{"compound": "dissociative ionization of gaseous InCl3(NH3) into InCl2(NH3) + Cl⁺ + 2 e⁻ by electron impact", "method": "CCSD(T)//ωB97X-D3(BJ)", "remark": "not checked against measurements", "thermochemical threshold at 0 K [eV]": 16.93}
{"compound": "the reaction H2* + I* → HI* + H* on Al/Sc-terminated Al3Sc(111)", "method": "optB88-vdW//rev-vdW-DF2", "remark": "the same calculation in rev-vdW-DF2 missed its lab check; a lower path, on which other bonds change too, may exist", "activation energy E_a (reference: reactants adsorbed separately) [eV]": 1.60}
{"compound": "second transition state in the aqueous cleavage of the Si-N bond of Si(OSiH3)2(NH2)-NHSiH3 (a cluster model of silicon oxynitride) by F⁻", "system": "3 further explicit waters, etchant at 1 mol/L, associative path; at this point: H transfer", "method": "ωB97M-V/SMD//B3LYP-D4", "Si–N(leaving group) Wiberg bond index": 0.78, "intrinsic atomic orbital partial charge on the central silicon atom [e]": 1.84, "IAO-derived partial atomic charge on the N being displaced [e]": -1.17}
{"compound": "the aqueous cleavage of the Si-N bond of Si(NH2)3-NHSiH3 (a cluster model of silicon nitride) by water (helped by HF)", "system": "3 further explicit waters, etchant at 1 mol/L, associative path", "method": "LC-ωPBE-D3(BJ)/SMD//B3LYP-D4", "remark": "this method missed its lab check; the change with temperature is unreliable; ωB97M-V's Si-N barriers are far below those from measured etch rates", "log10 k (Eyring, per bond, k in s⁻¹, 80 °C, 1 M etchant)": 7.6}
{"compound": "gas-phase dissociative electron attachment e⁻ + Te(SMe)2 → Te(SMe) + SMe⁻", "method": "ωB97M-V//ωB97X-D3(BJ)", "remark": "not checked against measurements", "thermochemical threshold at 0 K [eV]": 0.30}
{"compound": "Σ75 (7-51)[11-2] symmetric tilt grain boundary in diamond-cubic C", "method": "hybrid DFT (HSE06)", "remark": "not checked against measurements", "grain-boundary energy, γ_GB [J/m2]": 3.112}
{"compound": "zinc-blende InSb", "space_group": "F-43m", "system": "Ge on Sb's site", "method": "DD-RSH-CAM + a hydrogenic model with r2SCAN's band mass", "remark": "an unsure finite-size correction; spin-orbit coupling matters here, and is left out; this method missed its lab check", "charge-state transition level (0/-) referenced to the VBM [eV]": 0.02, "charge-state transition level (0/-) under the CBM [eV]": 0.42, "lab value": "InSb (F-43m): defect level above the valence band = 9.25 meV (for Ge, acceptor, Sb site, far-infrared absorption); InSb (zincblende, F-43m): defect level above the valence band = 0.00925 eV (for Ge, acceptor)"}
{"compound": "amorphous In-Ga-O with In:Ga = 1:2", "system": "O atom (bonded to 2 In and 2 Ga; 2.76 Å from the defect) at interstitial H (charge -1; as H on metal; nearest metals In at 1.8 Å, Ga at 1.9 Å, Ga at 3.2 Å, In at 3.3 Å and Ga at 3.7 Å)", "method": "LAK on r2SCAN geometries", "remark": "such values missed their lab check; a learned potential made the glass; usually not the lowest form at this charge", "¹⁷O NMR quadrupolar coupling parameter C_Q [MHz]": -1.90}